Simulation summary

Cu (space group Fm-3m), Ir_Cu-C_i pair, 108-site supercell, 4.08 Å apart, sharing 1 host neighbour, C beside 6 Cu by DFT (r2SCAN) -> nearest C–Cu separation 1.89 Å